Simulation summary

When a sheet of Mo2SeS3 is calculated with GGA-PBEsol, the lattice constant a is 6.337 Å, the lattice parameter b is 10.98 Å, the ⟨d_NN⟩ is 2.410 Å, the thickness t measured between outermost atomic centres is 3.439 Å, the shortest Se–X distance (X in the first shell) is 2.516 Å and the longest Se–neighbour distance in the first coordination sphere is 2.518 Å.